DFT results

According to PBE0-D3(BJ) on r2SCAN+rVV10 geometries, the reaction Si-O + HF → Si-F + H-O of one molecule with one Si-O bond in amorphous Na2Si2O5 (at one 1.64 Å bond picked as typical, with the attacked Si bonded to 4 O, and the leaving O to 2 Si at an angle of 130° to the bond) (remark: a learned potential made the glass; the highest of 2 saddles) has a calculated zone-center band gap of the transition-state supercell of 5.96 eV.
At the r2SCAN+rVV10 level, the reaction Ga-O + HCl → Ga-Cl + H-O of one molecule with one Ga-O bond in a-InGaZnO₄ (representative 1.92 Å Ga–O bond, attacked Ga with 5 O neighbours, leaving O with 1 Ga, 2 Zn, 1 In at 102°, 105°, 109° to the bond) (remark: a learned potential made the glass; the molecule falls apart with no barrier; the attacked bond doesn't fully break) shows a calculated cell bandgap at the Γ point after the reaction of 1.32 eV.
According to PBE0-D3(BJ) on r2SCAN+rVV10 geometries, the reaction Si-O + HCl → Si-Cl + H-O of one molecule with one Si-O bond in normal-density amorphous SiO₂ generated by bond switching (for one representative 1.62 Å Si–O bond, attacked Si coordinated by 4 O, leaving O by 2 Si, Si–O–Si angle 127°) (remark: the glass is a bond-switching model; the highest of 2 saddles) has a calculated zone-center band gap of the transition-state supercell of 7.31 eV.
According to r2SCAN+rVV10, the reaction Si-O + CH3OH → Si-OCH3 + H-O of one molecule with one Si-O bond in a-HfSiO₄ (local geometry of one site picked for a low-energy final state: 1.59 Å bond from the attacked Si (4 O ligands) to the leaving O (bound to 1 Si and 1 Hf, 103° apart)) (remark: a learned potential made the glass; leaves out any barrier to the bond's final parting) has a calculated zone-center band gap of the transition-state supercell of 4.76 eV.